Q: What does r2SCAN on HSE06 geometries give for a Mg–Mg defect pair (Mg_B–Mg_B) in hexagonal BN (at the measured lattice, charge -1, spin 1/2, about C1 symmetry, nucleus: N with 2 B at 1.40 to 1.41 Å and 1 Mg at 1.97 Å, 2.66 Å from the atom with the most spin) (remark: this charge is never the stable one)?
A: The quadrupole coupling eQVzz/h of ¹⁴N is -2.33 MHz and the net spin on the atom (in its Voronoi cell) is 0.084 electrons.

Task: estimate the r2SCAN on HSE06 geometries result for Ag on the Si site in beta-Si3N4 (space group No. 176) (charge -1, spin 1, about Cs symmetry, nucleus: N with 2 Si at 1.69 Å and 1 Ag at 2.03 Å, 2.03 Å from the atom with the most spin).
Answer: quadrupole coupling eQVzz/h of ¹⁴N -2.35 MHz and net spin on the atom (in its Voronoi cell) 0.351 electrons

Task: estimate the hybrid DFT (HSE06) result for Ca on Al's site next to Zn on Al's site in wurtzite AlN (space group P63mc) (charge -1, spin 1/2, about Cs symmetry, nucleus: N with 4 Al at 1.86 to 1.91 Å, 2.79 Å from the atom with the most spin, mean of 2 alike) (remark: the sign means little, as η is near 1).
Answer: quadrupole coupling eQVzz/h of ¹⁴N -0.19 MHz and field-gradient asymmetry η 0.93

Task: estimate the r2SCAN on HSE06 geometries result for a C–O defect pair (C_N–O_N) in orthorhombic Si2N2O (space group No. 36) (charge +1, spin 1/2, about C1 symmetry, nucleus: N with 3 Si at 1.69 to 1.74 Å, 2.82 Å from the atom with the most spin).
Answer: quadrupole coupling eQVzz/h of ¹⁴N -2.04 MHz and net spin on the atom (in its Voronoi cell) 0.036 electrons